reaction Al(CH3)3* → Al(CH3)2* + CH3* on Ru(10-15) precovered with 2.4 Me-amd per nm², 1.69 nm² cell, Me-amd: N,N'-dimethylacetamidinate
functional: harmonic transition-state theory on RPBE//rev-vdW-DF2
remark: an adsorbed state may be short-lived; it may split as it lands; the barrier may be far too high, as the path may not begin at the reactant's lowest pose; may be too fast, as any rise to the separated fragments isn't counted; the reactant is unbound in this method, so this means little
log10 of the forward rate constant in s⁻¹ (200 °C): -0.1
log10 of the forward rate constant in s⁻¹ (300 °C): 2.1
log10 of the forward rate constant in s⁻¹ (400 °C): 3.7

reaction Rh(MeCp)(chd)* → Rh(cyclo[CH2CHCHCHCHCH])(MeCp)* + H* on Rh(211) precovered with 1.7 (MeCp) per nm², 1.78 nm² cell, chd: 1,3-cyclohexadiene
functional: harmonic transition-state theory on r2SCAN+rVV10//rev-vdW-DF2
remark: the same calculation in rev-vdW-DF2 missed its lab check on clean surfaces' barriers; an adsorbed state may be short-lived; the layer has a lower arrangement that the search missed; the barrier may be too high, as the path starts above the reactants' lowest state; the saddle has no imaginary mode on a rigid slab; DFT didn't follow the whole path; the slab's lower magnetic state isn't used; may be too fast, as any rise to the separated fragments isn't counted
log10 of the forward rate constant in s⁻¹ (200 °C): 2.4
log10 of the forward rate constant in s⁻¹ (300 °C): 4.0
log10 of the forward rate constant in s⁻¹ (400 °C): 5.2

reaction Ni(CH2CHCH2)(Cp)* → Ni(CH2CHCH)(Cp)* + H* on Ni/Si-terminated NiSi(111) precovered with 1.7 CH2CHCH2 per nm², 1.16 nm² surface supercell
functional: harmonic transition-state theory on optB88-vdW//rev-vdW-DF2
remark: the same calculation in rev-vdW-DF2 missed its lab check on clean surfaces' barriers; may be too fast, as any rise to the separated fragments isn't counted
log10 of the forward rate constant in s⁻¹ (200 °C): 1.9
log10 of the forward rate constant in s⁻¹ (300 °C): 3.9
log10 of the forward rate constant in s⁻¹ (400 °C): 5.3
log10 of the reaction probability per collision from the gas (300 °C, if the layer doesn't block it): 0.0

surface reaction N₂H₄(ads) → 2 NH₂(ads) on Mo(110) with PF₃ preadsorbed at a coverage of 3.6 nm⁻², 1.12 nm² surface supercell
functional: harmonic transition-state theory on RPBE//rev-vdW-DF2
log10 of the forward rate constant in s⁻¹ (200 °C): 10.1
log10 of the forward rate constant in s⁻¹ (300 °C): 10.7
log10 of the forward rate constant in s⁻¹ (400 °C): 11.1
log10 of the backward rate constant in s⁻¹ (300 °C, per site at unit coverages): -13.0